formula  symmetry  case  theory  remark  result
polar orthorhombic (Pca21) HfO2 with Ce on 12.5% of the cation sites  -  (001) film, +2% biaxial strain, Hf28Ce4O64 SQS cell, homogeneous polarization switching with polar and spacer layers interchanged  r2SCAN+rVV10  not checked against measurements  energy of the polarization-reversed state with respect to the starting state, for a fixed dopant arrangement 5.1 meV per formula unit; Ps = ΔP/2 along the c axis 41.9 μC/cm²
bare α-Al2O3(0001)  -  reaction Zr(NEtMe)4 → Zr(NEtMe)3* + NEtMe* (dissociative adsorption), in-plane supercell area of 1.37 nm²  rev-vdW-DF2//r2SCAN+rVV10  not checked against measurements  reactant Ead (negative for exothermic adsorption) -5.98 eV; product energy relative to the isolated reactants -5.40 eV; reaction energy from the separated reactants to the product, at the best site found -5.90 eV
the aqueous equilibrium [Au(C2H3N3)(H2O)]⁺ ⇌ [Au(C2H3N3)(OH)] + H⁺  -  ligand, in any protonation state: 1,2,4-triazole  ωB97M-V/C-PCM//B3LYP-D4 with no outer waters and a literature proton hydration energy  the same calculation in ωB97M-V/SMD missed its lab check  pK_a at 25 °C 2.2
interstitial S in the Pt(111) subsurface  -  S: 2.1 at./nm², strongest-binding site 2.15–4.3 Å deep  rev-vdW-DF2  in this small cell a structure with slid planes lies lower  perpendicular height of sulfur measured from the outermost atoms of the clean surface -3.19 Å; S–Pt nearest-neighbour distance 2.23 Å; partial charge on S from Bader analysis 0.10 e
clean monoclinic ZrO2(001)  -  ordered monolayer of the carboxylic acid C5H10O2 (R-COOH → RCOO* + H*, R = butyl, H* on a surface anion), molecular coverage 3.73 nm⁻², 1 per periodic cell  rev-vdW-DF2  this kind of calculation missed its lab check; includes a rearrangement of the surface  monolayer thickness d between the uppermost atoms of the uncoated substrate and of the molecules, neglecting H 4.3 Å
(2×2) phase of fcc-site O on Ir(111) at 1/4 ML coverage  -  C atom (bonded to O and Co, and to Ir of the surface; one of 2 alike) of intact adsorbed CoCp(CO)2, areal coverage of 0.98 per square nanometer  PBEsol ΔSCF on r2SCAN+rVV10 geometries  not checked against measurements; at best metastable, as a reacted form is lower; a bond of the surface opens  vacuum-referenced C 1s binding-energy shift ΔEb (adsorbate-free work function φ added) from C attached to O and Co in gaseous (η⁵-C₅H₅)Co(CO)₂ -1.23 eV
amorphous oxide of In and Zn in the atomic ratio 1:5  -  O atom (bonded to 1 In and 3 Zn; 3.21 Å from the defect) at interstitial H (charge -1; as a hydroxyl; nearest metals Zn at 2.5 Å, Zn at 2.5 Å, Zn at 2.5 Å, Zn at 2.6 Å and Zn at 3.1 Å)  LAK on r2SCAN geometries  such values missed their lab check; a learned potential made the glass; it may ionize in a larger cell; metals trap two of the electrons, and in HSE06 such forms are almost never as stable as charge +1  ¹⁷O quadrupolar coupling constant C_Q 2.31 MHz
zinc-blende GaAs  F-43m  Si on As's site next to Sn on Ga's site, charge 0, C3v symmetry  PBEsol at r2SCAN's lattice  -  ⟨d(Si–Ga)⟩ (defect Si, 3 neighbors, 64-site cell, 1 k-point) 2.373 Å
rutile GeO2  P42/mnm  interstitial Ag, with the pure elements as reservoirs  r2SCAN with HSE06 band edges  a lower state may be missing; not checked against measurements  defect formation energy at mid-gap 6.64 eV; most stable charge state with the Fermi level at midgap 1 e
amorphous InGaZnO_x (In/Ga/Zn molar ratio 5/1/3)  -  O atom (neighbours Zn at 1.87 Å (which has 4 O), In at 2.08 Å (5 O), In at 2.12 Å (5 O); 2.62 Å from the defect) at an O vacancy holding one H (charge -1; as H on metal; the missing O was bonded to 3 In and 1 Zn; nearest metals In at 2.0 Å, In at 2.0 Å, Zn at 2.3 Å, In at 2.5 Å and In at 3.7 Å)  HSE06 ΔSCF on r2SCAN geometries  not checked against measurements; a learned potential made the glass; it may ionize in a larger cell; metals trap two of the electrons, and in HSE06 such forms are almost never as stable as charge +1; without the cell's charged background, about 0.2 eV higher per unit of positive charge  XPS chemical shift ΔEb of the O 1s level relative to its mean in the defect-free film -0.69 eV
SiHCl2–H bond-breaking step SiH2Cl2* → SiHCl2* + H* on Si-terminated TaSi2(10-12) with 7.9 CH3 nm⁻² preadsorbed  -  in-plane cell area 1.53 nm²  RPBE//rev-vdW-DF2  not checked against measurements; the surface itself rearranges; an adsorbed state may be short-lived; it may split as it lands; the layer rearranges into a higher form than its reference, and a lower one may exist; the layer has a lower arrangement that the search missed  reaction energy relative to isolated adsorbed species, without coadsorbate interactions 0.54 eV
Ta in place of one N atom in the top plane of the TiN(100) surface  -  Ta relaxes off the site  RPBE on rescaled rev-vdW-DF2 geometries  the same calculation in rev-vdW-DF2 missed its lab check on pure metals  substitutional energy of Ta in place of N (Ta from bulk Ta, N to NH3 gas − 3/2 H2) 5.16 eV; segregation energy relative to the equivalent site 4.3 Å below the surface (negative if this site is favored) -5.29 eV